DFT results

According to PBE, AlGa2N3 in P3m1, No. 156 has a density of 5.064 g/cm³, a mean distance to the nearest neighbour of 1.934 Å, a lattice constant a of 3.182 Å, a lattice constant c of 7.795 Å and a mean distance from the Al site to its 4 nearest neighbours of 1.923 Å.

At the PBEsol level, L12 PdCu3 (under biaxial strain of -2% in the (001) plane) shows a density of 10.24 g/cm³, a mean distance to the nearest neighbour of 2.533 Å, a shortest distance from Pd to its first shell of neighbours of 2.533 Å, a longest distance from Pd to its first shell of neighbours of 2.594 Å and a strain normal to the (001) plane of 2.656 %.

At the r2SCAN level, Pb3ZrSn2O9 in Cmmm, No. 65 shows a density of 8.720 g/cm³, a mean distance to the nearest neighbour of 2.179 Å, a lattice constant a of 5.802 Å, a lattice constant b of 17.43 Å, a lattice constant c of 4.120 Å and a mean distance from the Sn site to its 6 nearest neighbours of 2.047 Å.

At the PBEsol level, ordered AlSb0.5P0.5 in P-4m2, No. 115 (Pm ordering, 67% unlike pairs) shows a density of 3.494 g/cm³ and a mean distance to the nearest neighbour of 2.473 Å.

At the PBEsol level, ZnWO3 in R-3c, No. 167 shows a density of 9.368 g/cm³, a mean distance to the nearest neighbour of 2.003 Å, a lattice constant a of 5.421 Å, a lattice constant c of 12.42 Å and a mean distance from the W site to its 6 nearest neighbours of 2.005 Å.

At the PBE level, ordered In0.5Al0.5Sb in R3m, No. 160 shows a density of 4.822 g/cm³, a mean distance to the nearest neighbour of 2.737 Å, a lattice constant a of 4.542 Å, a lattice constant c of 22.28 Å and a mean distance from the In site to its 4 nearest neighbours of 2.834 Å.

According to PBEsol, PtAl4 in I4/m, No. 87 has a density of 6.655 g/cm³, a mean distance to the nearest neighbour of 2.724 Å, a lattice constant a of 6.187 Å, a lattice constant c of 3.950 Å and a mean distance from the Pt site to its 12 nearest neighbours of 2.772 Å.

At the PBEsol level, NaScHf2O6 in I-42m, No. 121 shows a density of 7.114 g/cm³, a mean distance to the nearest neighbour of 2.125 Å, a lattice constant a of 5.458 Å, a lattice constant c of 8.164 Å and a mean distance from the Sc site to its 4 nearest neighbours of 2.133 Å.